{"compound": "Ni2In-type MnPtGa", "system": "(0001) surface plane", "method": "r²SCAN", "E_vac − E_F [eV]": 3.76}
{"compound": "monoclinic Mg2Ga2O5", "space_group": "P21/m, monoclinic", "method": "r²SCAN", "ΔE_f [eV/atom]": -2.50}
{"compound": "orthorhombic RbKAgBi", "space_group": "Ama2, orthorhombic", "method": "HSE", "computed minimum vertical gap between the valence and conduction bands [eV]": 1.51, "computed E_g (with SOC) [eV]": 1.02}
{"compound": "BaSnSb2S6", "space_group": "P21/c", "method": "r²SCAN+rVV10", "ΔE_f [eV/atom]": -0.85}